TiTa2B6 (No. 191) by r2SCAN -> B_0 300 GPa
YbCuSi (No. 194) by r2SCAN -> copper electric field gradient (V_zz) 5.42 ×10²¹ V/m², EFG asymmetry parameter η at the Cu site 0.00, magnitude of the Cu quadrupole coupling constant 28.8 MHz, highest Cu NQR frequency 14.4 MHz, silicon electric field gradient (V_zz) 0.21 ×10²¹ V/m², EFG asymmetry parameter η at the Si site 0.00